{"formula": "Sr₂MgP₂", "sg": "Cmc2₁", "xc": "LDA", "m_e* [m₀]": 0.37}
{"formula": "LiAg₃TiSe₄", "sg": "P-43m", "xc": "HSE06", "m_e* [m₀]": 1.98}
{"formula": "KTlS₃", "sg": "Cmc2₁", "xc": "r2SCAN", "m_e* [m₀]": 0.40}
{"formula": "HfPtO₄", "sg": "I4₁md", "xc": "HSEsol", "m_e* [m₀]": 0.93}
{"formula": "Ca₃Sc₄O₉", "sg": "R3", "xc": "PBEsol", "m_e* [m₀]": 2.11}
{"formula": "MgCd₃Hg₂Se₂Te₄", "sg": "P1", "xc": "PBEsol", "remark": "doubtful: it relaxed to a cell whose proportions differ from the given one's by over 8%", "m_e* [m₀]": 0.04}
{"formula": "In2Ga2TeS5", "sg": "Cm", "xc": "rVV10", "m_e* [m₀]": 0.13}
{"formula": "MgLaNS", "sg": "R3m", "xc": "r2SCAN", "m_e* [m₀]": 0.68}